DFT results

Within SCAN+rVV10, tetragonal Ti₂Ag (I4/mmm) is found to have a near-Fermi-level density of states (DOS, window half-width ≈ 0.4 eV) of 0.726 states/eV per atom.

Within r2SCAN meta-GGA, a Mn dopant on a Cu site in theta-Al₂Cu (I4/mcm) (12.5% Mn) is found to have a near-Fermi-level density of states (DOS, window half-width ≈ 0.4 eV) of 0.359 states/eV per atom, a spin polarisation of the electronic states near the Fermi level of -4.22 %, a total magnetic moment per cell of 2.824 μ_B and a maximum atom-resolved spin moment of 2.877 μ_B.

Within HSE06 hybrid DFT, a neutral Ge-on-Ni antisite in Pd3Ni3Ge2Si (P31m) (27-atom cell) is found to have a near-Fermi-level density of states (DOS, window half-width ≈ 0.4 eV) of 0.225 states/eV per atom.

Within DFT-LDA, Zr3FeN (Cmcm) is found to have a near-Fermi-level density of states (DOS, window half-width ≈ 0.4 eV) of 0.814 states/eV per atom.

Within r2SCAN+rVV10, a Ti dopant on a Hf site (site 2 of 2) in hexagonal Hf₂Pt₃Ni₃ (P6₃/mmc) (1 in 12) is found to have a near-Fermi-level density of states (DOS, window half-width ≈ 0.4 eV) of 0.215 states/eV per atom.

Within r2SCAN+rVV10, tetragonal NbWO₅ (P4/nmm) is found to have a near-Fermi-level density of states (DOS, window half-width ≈ 0.4 eV) of 0.286 states/eV per atom.

Within r2SCAN meta-GGA, hexagonal Sc₄B₇C (P6/mmm) (far pair) is found to have a near-Fermi-level density of states (DOS, window half-width ≈ 0.4 eV) of 0.262 states/eV per atom and a pairwise interaction energy ΔE_int (positive = repulsive) of -0.080 eV.

tetragonal TiV₃Mo₈ (P-4m2) was studied in DFT (PBEsol), where its near-Fermi-level density of states (DOS, window half-width ≈ 0.4 eV) equals 1.164 states/eV per atom, its spin polarisation of the electronic states near the Fermi level equals 9.49 % and its maximum atom-resolved spin moment equals 0.572 μ_B.

monoclinic Mo₂VReS₈ (Cm) was studied in r2SCAN+D3(BJ), where its near-Fermi-level density of states (DOS, window half-width ≈ 0.4 eV) equals 0.385 states/eV per atom.

A neutral Sr-on-Sn antisite (site 3 of 3) in SrNb6Sn6 (P6/mmm) (26-atom cell) was studied in r2SCAN meta-GGA, where its near-Fermi-level density of states (DOS, window half-width ≈ 0.4 eV) equals 0.530 states/eV per atom.

Within r2SCAN+D3(BJ)-ATM, monoclinic Sc₃In₂Te₆ (C2/m) is found to have a near-Fermi-level density of states (DOS, window half-width ≈ 0.4 eV) of 0.257 states/eV per atom.

Within DFT (PBEsol), cubic IrSn₂ (Fm-3m) is found to have a near-Fermi-level density of states (DOS, window half-width ≈ 0.4 eV) of 0.448 states/eV per atom.

Within r2SCAN+rVV10, a neutral Mg-on-Hf antisite in Mg3Hf2TaN6 (C2/m) (36-atom cell) is found to have a near-Fermi-level density of states (DOS, window half-width ≈ 0.4 eV) of 0.090 states/eV per atom.

Within OFR2, a Ta dopant on an Y site in hexagonal CaYPd₄Al₂ (P-6m2) (1 in 4) is found to have a near-Fermi-level density of states (DOS, window half-width ≈ 0.4 eV) of 0.521 states/eV per atom.

A Ga dopant on an Al site in FeSi-type PdAl (1 in 16) was studied in HSEsol, where its near-Fermi-level density of states (DOS, window half-width ≈ 0.4 eV) equals 0.232 states/eV per atom.

Within SCAN+rVV10, monoclinic Pd₆BiAs (C2/m) is found to have a near-Fermi-level density of states (DOS, window half-width ≈ 0.4 eV) of 0.589 states/eV per atom.

A neutral Se vacancy in a sheet of AgSeO₃ (20-atom cell) was studied in HSE06 hybrid DFT, where its near-Fermi-level density of states (DOS, window half-width ≈ 0.4 eV) equals 0.071 states/eV per atom.

An O dopant on a C site (site 1 of 4) in rhombohedral Ta₅Nb₃C₈ (R-3m) (12.5% O) was studied in HSE06 hybrid DFT, where its near-Fermi-level density of states (DOS, window half-width ≈ 0.4 eV) equals 0.274 states/eV per atom.

A neutral Sc vacancy (14-fold site) in orthorhombic Sc₅Ge₂Te₂ (Cmce) (36-atom cell) was studied in HSE06 hybrid DFT, where its near-Fermi-level density of states (DOS, window half-width ≈ 0.4 eV) equals 0.577 states/eV per atom.

Within r2SCAN+rVV10, a Ni dopant on a Pd site in tetragonal Ca₄PdAg (P4/mcc) (1 in 4) is found to have a near-Fermi-level density of states (DOS, window half-width ≈ 0.4 eV) of 0.649 states/eV per atom.

Within DFT (PBEsol), F substituting for C (next to 6 Zr) in HfZr3Al2C2 (P3m1) (1 in 8) is found to have a near-Fermi-level density of states (DOS, window half-width ≈ 0.4 eV) of 0.414 states/eV per atom.

A Te dopant on a Se site (next to 1 Sn and 2 Zr) in monoclinic ZrSnS₂Se₂ (C2/m) (1 in 8) was studied in rVV10 (remark: doubtful: it relaxed to a cell whose proportions differ from the given one's by over 8%), where its near-Fermi-level density of states (DOS, window half-width ≈ 0.4 eV) equals 0.288 states/eV per atom.

Within HSEsol, tetragonal Mg₃Si₂ (P4/mbm) is found to have a near-Fermi-level density of states (DOS, window half-width ≈ 0.4 eV) of 0.246 states/eV per atom.

Within optB88-vdW, orthorhombic Ca₂Zn₃ (Immm) is found to have a near-Fermi-level density of states (DOS, window half-width ≈ 0.4 eV) of 0.599 states/eV per atom.

Within HSE06 hybrid DFT, Si substituting for As in Pd5CuAs (P4/mmm) (1 in 4) is found to have a near-Fermi-level density of states (DOS, window half-width ≈ 0.4 eV) of 0.334 states/eV per atom.

Within HSE06 hybrid DFT, neutral N at an interstitial site in tetragonal Pd₉Au₂Zn (P4/mmm) (24-atom cell) (remark: doubtful) is found to have a near-Fermi-level density of states (DOS, window half-width ≈ 0.4 eV) of 0.556 states/eV per atom.

A La dopant on a Ca site in triclinic CaCuF₅ (P-1) (1 in 4) was studied in HSE06 hybrid DFT (remark: not the ground state), where its near-Fermi-level density of states (DOS, window half-width ≈ 0.4 eV) equals 0.051 states/eV per atom, its spin polarisation of the electronic states near the Fermi level equals -100 %, its total magnetic moment per cell equals 7 μ_B and its maximum atom-resolved spin moment equals 1.242 μ_B.

Within DFT (PBEsol), Pb substituting for Ru in Ba3ZrRu2O9 (P63/mmc) (1 in 4) is found to have a near-Fermi-level density of states (DOS, window half-width ≈ 0.4 eV) of 0.439 states/eV per atom.

Within DFT (PBEsol), Bi substituting for Ta in ZrTi2TaN4 (P2/m) (1 in 4) is found to have a near-Fermi-level density of states (DOS, window half-width ≈ 0.4 eV) of 0.396 states/eV per atom.

A P dopant on a Se site (site 3 of 3) in triclinic WSe₆ICl₆ (P-1) (1 in 12) was studied in HSE06+D3(BJ), where its near-Fermi-level density of states (DOS, window half-width ≈ 0.4 eV) equals 0.397 states/eV per atom.

Fe substituting for Rh in Ca2RhNiGe2 (P-4m2) (1 in 4) was studied in HSE03, where its near-Fermi-level density of states (DOS, window half-width ≈ 0.4 eV) equals 0.435 states/eV per atom, its spin polarisation of the electronic states near the Fermi level equals 9.14 %, its total magnetic moment per cell equals 5.779 μ_B and its maximum atom-resolved spin moment equals 2.899 μ_B.

Within HISS, a neutral Y vacancy in Y3CuAl3Ge2 (P31m) (27-atom cell) is found to have a near-Fermi-level density of states (DOS, window half-width ≈ 0.4 eV) of 0.329 states/eV per atom.